Calculated properties

Task: estimate the optPBE-vdW result for the (100) surface plane of CsRb4F5 (C2/m) (5.8-Å-thick slab).
Answer: electron affinity 2.16 eV

Q: What does DFT-PBEsol give for Sc substituting for Hf (15-fold site) in Hf5AlSn2 (C2/c) (1-in-20 replacement)?
A: The density of states within about 0.4 eV of the Fermi level is 0.854 states/eV per atom.

Q: What does DFT-r2SCAN give for Sb substituting for Se (next to 3 Mg and 3 Pb) in MgPb3Se2Te2 (R3m) (1-in-8 replacement)?
A: The lattice constant a is 4.393 Å, the mean distance from the doped site to its 6 nearest neighbours is 3.075 Å and the change in volume per atom is 0.786 %.

Task: estimate the DFT-r2SCAN result for a neutral missing Au atom (site 1 of 3) in Au5Zn4Ge (P4/mmm) (40 atoms/cell).
Answer: density of states within about 0.4 eV of the Fermi level 0.244 states/eV per atom

Task: estimate the DFT-r2SCAN result for the (110) surface plane of RbKNaSb (F-43m) (5.8-Å-thick slab).
Answer: surface energy 0.21 J/m2

Task: estimate the r²SCAN+SOC result for substitutional Au in Al (I4/mmm) (1-in-36 replacement) (remark: doubtful: it includes the strain energy of another functional's geometry).
Answer: substitution energy -0.51 eV

Q: What does DFT-HSE06 give for Ru substituting for Au in Nb3Au2 (I4/mmm) (1-in-10 replacement)?
A: The substitution energy is 0.25 eV.

Q: What does TASK give for the (001) surface plane of BaAuBiSe3 (P2_1/m) (9.1-Å-thick slab)?
A: The electron affinity is 3.24 eV.

Q: What does DFT-PBEsol give for Zr substituting for Pt (10-fold site) in Pt3Ge2 (Cmcm) (1 in 18)?
A: The density of states within about 0.4 eV of the Fermi level is 0.384 states/eV per atom.

Q: What does r²SCAN+SOC give for W substituting for Ta in TiSi3TaC5 (P3m1) (1 in 4) (remark: doubtful: it includes the strain energy of another functional's geometry)?
A: The substitution energy is 0.93 eV.

Q: What does DFT-PBEsol give for Cs8LiNi11S16 (Amm2) (remark: doubtful: the moment doesn't fit the electron count, so bands are partly filled on this k-mesh)?
A: The largest spin moment on one atom is 0.223 μB.

Task: estimate the DFT-r2SCAN result for NiSiSe (Pca2_1) (remark: doubtful: the gap is so narrow that the bands may be inverted).
Answer: electron effective mass 0.73 m_e

Q: What does r²SCAN+D3(BJ)-ATM give for the (10-10) surface of Sr2Zn6Ga3 (P-62m) (13.3 Å film) (remark: doubtful: it includes the strain energy of another functional's geometry)?
A: The surface energy is 0.89 J/m2.

Task: estimate the DFT-r2SCAN result for Sr6N2OF3 (C2/m) (remark: doubtful: it includes the strain energy of another functional's geometry).
Answer: formation energy -2.30 eV/atom

Task: estimate the DFT (LDA) result for the (110) surface plane of Ta3VW4 (P4/mmm) (11.2-Å-thick slab).
Answer: work function 4.57 eV

Q: What does DFT-PBEsol give for the (100) surface plane of Pb2SeTe (Pmn2_1) (4.5-Å-thick slab)?
A: The ionization potential is 4.77 eV.

Task: estimate the PET-MAD-S 1.6 (machine-learned potential) result for the (010) surface plane of Cu2ZnSiS3Se (Cm) (3.7-Å-thick slab).
Answer: surface energy 0.56 J/m2

Task: estimate the r²SCAN+rVV10 result for Y2Cr2CSi2 (C2/m) (remark: doubtful: it includes the strain energy of another functional's geometry).
Answer: formation energy -0.58 eV/atom

Task: estimate the DFT-r2SCAN result for As substituting for O (6-fold site) in tetragonal SrTiO3 (I4/mcm) (1 in 24).
Answer: substitution energy 9.05 eV

Task: estimate the r²SCAN+rVV10 result for CaZn3Ge2 (C2/m).
Answer: density of states within about 0.4 eV of the Fermi level 0.204 states/eV per atom

Task: estimate the DFT-HSE06 result for the (110) surface plane of Ra2YMoO6 (Fm-3m) (11.9-Å-thick slab) (remark: doubtful: it includes the strain energy of another functional's geometry).
Answer: surface energy 1.12 J/m2

Q: What does HSE12s give for the (001) surface plane of LaCrF6 (Fm-3m) (8.4-Å-thick slab)?
A: The electron affinity is 2.93 eV.

Task: estimate the r²SCAN+D3(BJ)-ATM result for Ge substituting for Sb (site 2 of 3) in Ba2Rh3PdSb4 (C222) (1 in 12) (remark: doubtful: it includes the strain energy of another functional's geometry).
Answer: substitution energy 0.46 eV

Q: What does HISS give for the (001) surface plane of YBiO4 (P2/c) (5.4-Å-thick slab) (remark: doubtful: it includes the strain energy of another functional's geometry)?
A: The surface energy is 0.98 J/m2.

Task: estimate the DFT-PBEsol result for a (001)-oriented slab of CoNi2 (thickness of about 10 Å, with substitution of the outermost Ni by Pt).
Answer: mean distance to the nearest neighbour 2.441 Å, height between the outermost atoms 8.916 Å and distance from a replaced site to the nearest atom of the rest of the film 2.458 Å

Task: estimate the HISS result for the (100) surface plane of K2HgGeSe4 (I-42m) (11.9-Å-thick slab).
Answer: electron affinity 3.41 eV

Task: estimate the r²SCAN+D3(BJ) result for HfZrN2 (P-6m2).
Answer: density of states within about 0.4 eV of the Fermi level 0.241 states/eV per atom

Task: estimate the MS0 result for Sr2CdSb2 (Cmc2_1).
Answer: computed band gap 0.90 eV

Q: What does DFT-r2SCAN give for the (110) surface plane of In2PBi (I-42d) (6.7-Å-thick slab)?
A: The surface energy is 0.50 J/m2.

Q: What does DFT-PBEsol give for Te substituting for Se in PtBi2Se (R-3m) (1 in 7)?
A: The substitution energy is 0.33 eV.

Task: estimate the r²SCAN+D3(BJ) result for the (100) surface plane of CaSc2Zn9 (C2/m) (12.8-Å-thick slab).
Answer: work function 3.93 eV

Q: What does PET-OMat-S (machine-learned potential) give for Ag substituting for Ti in TiNb3C2As2 (P3m1) (1 in 4)?
A: The substitution energy is 4.74 eV.